Simulation summary

At the mBEEF level, a neutral Mn_i center in Mn4FeGe3 in P-31m (32-atom cell, from the pure elements) (remark: doubtful: it includes the strain energy of another functional's geometry) shows a formation enthalpy of 2.10 eV.

At the PET-OMAD-S (machine-learned potential) level, a neutral Ag_Se center in AgCu2SbSe4 in I-42m (32-atom cell, from the pure elements) shows a formation enthalpy of 1.18 eV.

According to DFT-LDA, a neutral O_i center in Ga4Al4NP7 in Cm (32-atom cell, from the pure elements) (remark: doubtful: it includes the strain energy of another functional's geometry) has a formation enthalpy of -2.58 eV.

At the GGA-PBEsol level, a neutral v_P center (5-fold site) in Ca2Ir4ZnP3 in P-4m2 (30-atom cell, from the pure elements) shows a formation enthalpy of 3.27 eV.

At the mBEEF level, a neutral v_Ag center in AuAg2Sn in P4/mmm (32-atom cell, from the pure elements) (remark: doubtful: it includes the strain energy of another functional's geometry) shows a formation enthalpy of 0.21 eV.

At the optB88-vdW level, a neutral Va_V center (site 1 of 5) in V11Fe in C2/m (24-atom cell, Fe-rich) (remark: doubtful: it includes the strain energy of another functional's geometry) shows a formation enthalpy of 2.12 eV.

According to GGA-PBEsol, a neutral Zr_Nb center in ZrNbO4 in C2/m (36-atom cell, from the pure elements) has a formation enthalpy of -2.41 eV.

At the r²SCAN level, a neutral Pd_Cr center in CrPdAu2 in P4/mmm (32-atom cell, from the pure elements) shows a formation enthalpy of 0.24 eV.